First-principles data

Formula  Symmetry  Case  Functional  Remark  Result
CH3NHCH2C_ads on nickel (111)  -  -  r2SCAN+rVV10//rev-vdW-DF2  the same calculation in rev-vdW-DF2 missed its lab check  reaction energy to form it from the gases CH4, NH3 and H2 2.93 eV
tetragonal (P42/nmc) Hf0.5Zr0.5O2 with Ge on 6.25% of the cation sites  -  clamped to the polar phase's (111) plane at -2% biaxial strain, in its own lowest orientation, one quasi-random Hf15Zr15Ge2O64 cell  r2SCAN+rVV10  this method missed its lab check; the tetragonal cell is distorted, and is tetragonal only on average  direction-averaged clamped-strain static permittivity 31.8; clamped out-of-plane static dielectric constant, with the fourfold axis tilted about 55° from the normal 34.8; smallest principal value of εr^S (static) 18.6; second-largest principal static permittivity at constant strain 34.2; largest principal static dielectric constant at fixed strain 42.6
reaction Ta(N(CH3)2)(NH)* → Ta(HN(CH3)2)N* on N-terminated ε-TaN(10-11)  -  -  rev-vdW-DF2  -  N–H distance in the transition state, breaking bond 1.30 angstrom; N-H separation at the saddle point for the nascent bond 1.37 angstrom; absolute value of the transition-state imaginary frequency, frozen slab 1419 cm-1; Bader charge on the adsorbate in the transition state (net) 0.03 e; ZPE(TS) − ZPE(reactant state) -0.11 eV
gas-phase reaction MoOF4 + HOSiH2OSiH2OH → MoO(OSiH2OSiH2OH)F3 + HF  -  second reactant: a molecular model of a pair of neighbouring silanols; surface modeled: silica  transition-state theory with Eckart tunneling on ωB97M-V//ωB97X-D3(BJ)  not checked against measurements; a proton relay through the neighboring OH wasn't searched, and can be far lower  log10 of the high-pressure-limit rate constant (cm³ molecule⁻¹ s⁻¹) at 100 °C -16.4; log10 of the high-pressure-limit rate constant (cm³ molecule⁻¹ s⁻¹) at 200 °C -16.3; log10 of the high-pressure-limit rate constant (cm³ molecule⁻¹ s⁻¹) at 300 °C -16.2; log10 of the high-pressure-limit rate constant (cm³ molecule⁻¹ s⁻¹) at 400 °C -16.1
H at the Σ5 (210)[001] symmetric tilt grain boundary of Ir (fcc)  -  interstitial, 6.05 solute atoms per nm²  r2SCAN + Landauer transport  this method missed its lab check on pure metals' clean boundaries; may not be converged  solute-induced increase in specific grain boundary resistance -0.020 fΩ m²; area-specific resistance 0.438 fΩ m²; mean electron reflection probability 47.3 %; areal Landauer conductance 1.080 ×10¹⁵ S/m²
4H-SiC  -  potassium on the silicon site, on the 2a site with 4 C neighbours at a mean 1.88 Å  HSE06  -  d_min(K–C), q = -2 2.27 angstrom; K displacement from the ideal lattice site, charge state -2 0.18 angstrom; d_min(K–C), q = -3 2.36 angstrom; K displacement from the ideal lattice site, charge state -3 0.02 angstrom
amorphous InGaZnO4 (cooled at 270 K/ps)  -  O atom (bonded to 2 Ga and 1 Zn; to 1 In, 1 Ga and 1 Zn without the defect; 2.47 Å from the defect) at an O vacancy holding one H (charge -1; as H on metal; the missing O was bonded to 1 In, 1 Ga and 1 Zn; nearest metals Zn at 1.6 Å, In at 2.0 Å, Ga at 2.5 Å, Zn at 3.1 Å and Zn at 3.5 Å)  HSE06 on r2SCAN geometries  such values missed their lab check; a learned potential made the glass; it may ionize in a larger cell; metals trap two of the electrons, and in HSE06 such forms are almost never as stable as charge +1; includes a lasting rearrangement of the glass  C_Q (e²qQ/h) of ¹⁷O 5.34 MHz
the reaction SiHCH3* → SiCH3* + H* on Ru(0001)  -  -  rev-vdW-DF2  this method missed its lab check; a bond is so stretched that an adsorbate may be little more than its pieces  energy barrier for the surface reaction from the adsorbed initial state 0.15 eV
gaseous Hf(SiH3)4  -  name: tetrakis(silyl)hafnium  binary-encounter-Bethe (BEB) theory on Hartree-Fock orbitals with an ωB97M-V threshold  not checked against measurements; Hartree-Fock's electronic state may differ from DFT's  electron-impact TICS at 70 eV 23.0 Å²; electron-impact TICS at 100 eV 21.2 Å²; electron-impact TICS at 200 eV 15.6 Å²; electron-impact TICS at 500 eV 8.60 Å²; electron-impact TICS at 1000 eV 5.08 Å²
amorphous InGaZnO_x (In/Ga/Zn molar ratio 5/1/6)  -  O atom (neighbours Zn at 1.96 Å (which has 4 O), Ga at 1.99 Å (3 O), Zn at 2.00 Å (4 O), Zn at 2.09 Å (4 O); 3.05 Å from the defect) at an O vacancy (charge 0; the missing O was bonded to 1 In, 1 Ga and 1 Zn; nearest metals Ga at 1.5 Å, Zn at 1.7 Å, In at 2.4 Å, Zn at 3.2 Å and In at 3.7 Å)  LAK on r2SCAN geometries  such values missed their lab check; a learned potential made the glass  C_Q (e²qQ/h) of ¹⁷O -2.10 MHz; EFG tensor asymmetry 0.64
α-AlF3  R-3c  molybdenum interstitial defect  r2SCAN  the spin is unsure; a lower state may be missing  number of unpaired electrons in the -2 charge state 2; local magnetic moment on the Mo atom in charge state +4, within its PAW sphere 1.76 Bohr magnetons; local magnetic moment on the Mo atom in charge state +3, within its PAW sphere 2.64 Bohr magnetons; local magnetic moment on the Mo atom in charge state +2, within its PAW sphere 1.84 Bohr magnetons; local magnetic moment on the Mo atom in charge state +1, within its PAW sphere 0.91 Bohr magnetons; local magnetic moment on the Mo atom in charge state 0, within its PAW sphere 1.83 Bohr magnetons
sapphire (Al2O3)  -  hydrogen interstitial defect, charge 0, spin 1/2, about S6 symmetry, nucleus: Al with 6 O at 1.89 to 1.97 Å and 1 H at 1.93 Å, 1.93 Å from the atom with the most spin, mean of 2 alike  r2SCAN on HSE06 geometries  this charge is never the stable one  ²⁷Al CQ 0.57 MHz; net spin within the atom's Voronoi cell 0.002 electrons
β-Ga2O3  C2/m  Hg on Ga's site, on the Ga site with 6 O neighbours at a mean 2.00 Å, net spin 1 μB at charge 0 and 0 μB at charge -1  r2SCAN  the host also self-traps holes; such energies were too low in their lab check  vertical emission energy for radiative capture of a hole by the defect in charge state -1 0.27 eV; vertical valence-band-to-defect transition energy, initial charge 0 1.91 eV
α-cristobalite SiO2(101) at a surface fluorine density of 4.9 nm⁻²  -  ligand transfer F* + HI → I* + HF, which hands I to a top Si atom (originally bonded to 3 O and 1 F), 1.63 nm² cell  r2SCAN+rVV10  not checked against measurements  E_ads before reaction (negative = bound) -0.25 eV; reaction energy ΔE = E(separated products) − E(separated reactants) 0.75 eV; reaction energy before product desorption, relative to the separated reactants 0.51 eV; product desorption energy 0.24 eV
amorphous HfO2 with 6.7 OH/nm²  -  reaction [CH3S]* + HfCp(NMe2)3 → NMe2* + [CH3S]Hf(C5H5)(NMe2)2 (HfCp(NMe2)3 = (cyclopentadienyl)tris(dimethylamido)hafnium) at a full inhibitor layer of methanethiol (bound by MeSH + OH* → CH3S* + H2O; 3.3 per nm²), 1.19 nm² cell, gas at 10 Pa  transition-state theory on rev-vdW-DF2//r2SCAN+rVV10  not checked against measurements; from a constrained structure, not a true saddle; one patch of a glass that a learned potential made; the true top may be higher; with estimated vibrations  Arrhenius activation energy referenced to the adsorbed state at 250 °C 0.56 eV; log10 k_fwd (k_fwd in s⁻¹, adsorbed reactant) at 250 °C 2.7; log10(k_−1/s⁻¹) for the reverse step at 250 °C 8.9; log10 of the reaction probability per surface collision at 250 °C -9.0
gas-phase dissociation GeCl3(OtBu)⁺ → GeCl2(OtBu)⁺ + Cl  -  -  ωB97M-V//ωB97X-D3(BJ)  not checked against measurements; the ion is at best metastable  dissociation energy at 0 K 1.89 eV
gas-phase reaction CH3OH → CH2OH + H  -  -  r2SCAN-D4//PBE0-D3(BJ)  not checked against measurements  reaction enthalpy ΔrH at T = 298 K 379.6 kJ/mol
the reaction cyclo[C(CHCH)CHCHCHCHCH]* + O* → cyclo[C(CHC)CHCHCHCHCH]* + OH* on Mo(111)  -  -  r2SCAN+rVV10//rev-vdW-DF2  not checked against measurements  ΔrE for separately adsorbed species 0.08 eV
clean (100) surface of silicon with p(2×2) ordering of buckled dimers  -  N atom (bonded to 3 Si, and to Si of the surface) of intact adsorbed trisilylamine, coverage 0.85 per nm²  r2SCAN ΔSCF on r2SCAN+rVV10 geometries  its lab check passed, but had no case like this; at best metastable, as a reacted form is lower  N 1s XPS binding energy referred to the vacuum level of the surface before adsorption and calibrated to a single measured peak 404.20 eV
Hf2Si  I4/mcm  interstitial silicon  RPBE  the same calculation in r2SCAN missed its lab check on diffusion in compounds  migration energy Em (∥ c) 0.39 eV; Q∥c (formation plus migration), stoichiometric crystal at 300 °C 4.76 eV
the gas-phase reaction SiH3Me + NH3 → SiH3(NH2) + CH4  -  -  r2SCAN-D4//PBE0-D3(BJ)  -  reaction enthalpy ΔHr at T = 298 K -46.8 kJ/mol
MeOH adsorbed on β-Si3N4(0001) with 6.0 OH and 6.0 NH per nm²  -  coverage 0.67 per nm², intact  r2SCAN+rVV10  the surface is metastable, as it has a lower form  adsorbate net charge from Bader analysis 0.03 e; adsorbate-induced shift of the vacuum level -0.64 eV
InAl7N8  Cm  phosphorus on the aluminum site, an ordered alloy, on the 2a site with 4 N neighbours at a mean 1.91 Å  DD-RSH-CAM  -  (2+/0) defect level above the top of the valence band 4.11 eV; (2+/0) defect level below the bottom of the conduction band 1.12 eV
amorphous Si2N2O  -  reaction Si-O + NH3 → Si-NH2 + H-O of one molecule with one Si-O bond, at one 1.64 Å bond picked as typical, with the attacked Si bonded to 1 O and 3 N, and the leaving O to 2 Si at an angle of 114° to the bond, at the transition state  r2SCAN+rVV10  a learned potential made the glass; the attacked bond doesn't fully break  imaginary frequency ν‡ with the rest of the glass network frozen 238 cm-1; d(Si–O) between the attacked and leaving atoms 2.09 angstrom; internuclear distance r between the attacked silicon and the nitrogen of the attacking molecule 1.80 angstrom; distance between the attacking molecule's nitrogen and the transferring hydrogen 1.68 angstrom; distance d(O–H) between the leaving and transferred atoms 1.02 angstrom
the reaction Rh(EtCp)(cod)* + O* → Rh(cod)* + cyclo[C(CH2CH3)(O)CHCHCHCH]* on Rh(111)  -  cod: 1,5-cyclooctadiene  harmonic transition-state theory on optB88-vdW//rev-vdW-DF2  the same calculation in rev-vdW-DF2 missed its lab check on barriers; the path may rise further; only an estimate, as no saddle converged  log10 of the forward rate constant in s⁻¹ at 200 °C, per site at unit coverages 5.0; log10 of the forward rate constant in s⁻¹ at 300 °C, per site at unit coverages 6.3; log10 of the forward rate constant in s⁻¹ at 400 °C, per site at unit coverages 7.2; log10 of the reverse rate constant in s⁻¹ at 300 °C, per site at unit coverages -2.6
HfO2/In-terminated InP(001)  -  O atom (bonded to 3 Hf at 2.10 to 2.12 Å; 5.2 Å into the amorphous HfO2 from the interface) in a stack  PBEsol ΔSCF on HSE06 geometries  atoms' shifts narrowly missed their lab check; one small model of the interface  O 1s XPS peak shift towards higher binding energy from the average position inside the amorphous HfO2 0.41 eV; O 1s binding-energy shift in the initial-state approximation, referenced to the mean line inside the amorphous HfO2 layer 0.41 eV; final-state term of ΔEB(O 1s) relative to the mean line inside the a-HfO2 0.00 eV
a 5-layer stack of WSe2 in AbA BcB CbC AcA CbC stacking  -  sites lettered from the bottom, anions in capitals  rev-vdW-DF2 with spin-orbit coupling  not checked against measurements  mean electrostatic potential at the atomic positions in layer 2 referenced to that in layer 1 (bottom layer counted first) -41.7 mV; mean electrostatic potential at the atomic positions in layer 3 referenced to that in layer 2 (bottom layer counted first) 0.0 mV; mean electrostatic potential at the atomic positions in layer 4 referenced to that in layer 3 (bottom layer counted first) 50.5 mV; mean electrostatic potential at the atomic positions in layer 5 referenced to that in layer 4 (bottom layer counted first) -59.6 mV
orthorhombic Ta3N5  -  fluorine on the nitrogen site, on the 8f site with 3 Ta neighbours at a mean 2.01 Å  DD-RSH-CAM  -  d_min(F–Ta), q = +2 2.15 angstrom; F displacement from the ideal lattice site, charge state +2 0.06 angstrom
amorphous InGaZnO_x (In/Ga/Zn molar ratio 2/1/1)  -  H on metal at interstitial H (charge -1)  HSE06 on r2SCAN geometries  such values missed their lab check, which had only other elements; a learned potential made the glass; some sites include a lasting rearrangement of the glass; most sites probably have a lower form  arithmetic mean of the ²H C_Q magnitudes at 27 sites 0.061 MHz; lower end of the range of ²H C_Q magnitudes at 27 sites 0.032 MHz; magnitude of the ²H NQCC C_Q, highest of 27 sites 0.084 MHz; SD (1σ) of abs(C_Q) for ²H over 27 sites 0.016 MHz; size of the quadrupole coupling C_Q of ²H (mean over the 3 sites where it's bonded to 1 In) 0.056 MHz; size of the quadrupole coupling C_Q of ²H (mean over the 5 sites where it's bonded to 2 In) 0.063 MHz
vitreous CaMgSi2O6  -  reaction Ca-O + H2O → Ca-OH + H-O of one molecule with one Ca-O bond, at one 2.45 Å bond picked for a low transition state and for a low product, with the attacked Ca bonded to 5 O, and the leaving O to 1 Si, 1 Mg and 1 Ca at angles of 98° and 137° to the bond, in the product  r2SCAN+rVV10  a learned potential made the glass; other bonds change too  partial charge of the attacked calcium from Bader analysis 1.62 e; net atomic charge of the leaving O from Bader analysis -1.52 e; net Bader charge on the reacting molecule's O -1.44 e; partial charge (Bader) on the transferred H 0.68 e
NH2/H-terminated AlN(10-10) (one NH2 on each surface Al, one H on each surface N)  -  band of the Al-N stretch of NH2 bonded to Al (mixed with the motion of the slab's own bonds; the lower in wavenumber of 2 such; 2 modes per cell) at the reacting site before the step N-H* + Hf(NMe2)4 → N-Hf(NMe2)3* + HNMe2, 0.9 nm² cell  PBEsol  not checked against measurements; rough, from few k-points  IIR per cell (in-plane, x + y) 1.1 km/mol
clean GaN(10-10) surface with an adsorbed Ni_3 cluster  -  lowest form found, unreacted with the surface  rev-vdW-DF2  the same calculation in r2SCAN+rVV10 missed its lab check  Eb = [n E_adatom/slab − E_cluster/slab − (n − 1) E_slab]/n 0.60 eV; E_detach (one atom to an isolated adatom) 0.86 eV; energy per atom above the bulk-metal reference 1.25 eV